ordered Ba₀.₅Ca₀.₅O (R-3m) by TASK => calculated direct–fundamental bandgap difference (TASK) 0.06 eV
ZnSc₂Ga₂O₇ (P6₃mc) by TASK => calculated direct–fundamental bandgap difference (TASK) 0.00 eV
ordered Ga₀.₂Al₀.₈N (R3m) by TASK => calculated direct–fundamental bandgap difference (TASK) 0.00 eV
Ta2Ir2AlSb (I-42d) by TASK => calculated direct–fundamental bandgap difference (TASK) 0.00 eV
La₂Y₅Hf₆N₁₅ (Cm) by TASK => calculated direct–fundamental bandgap difference (TASK) 0.32 eV
MgZnAlO₂(BO₃) (Pbam) by TASK => calculated direct–fundamental bandgap difference (TASK) 0.00 eV
CaTiTeO₆ (P2₁/c) by TASK => calculated direct–fundamental bandgap difference (TASK) 0.00 eV
AlIrO₃ (P6₃/mmc) by TASK => calculated direct–fundamental bandgap difference (TASK) 0.10 eV
MgBePtO4 (Pnma) by TASK => calculated direct–fundamental bandgap difference (TASK) 0.05 eV
orthorhombic perovskite yttrium scandate by TASK => calculated direct–fundamental bandgap difference (TASK) 0.00 eV
Ta2Co2GeSi (P-4m2) by TASK => calculated direct–fundamental bandgap difference (TASK) 0.43 eV
Ba5Sr2O5(O2)2 (I4/mmm) by TASK => calculated direct–fundamental bandgap difference (TASK) 0.39 eV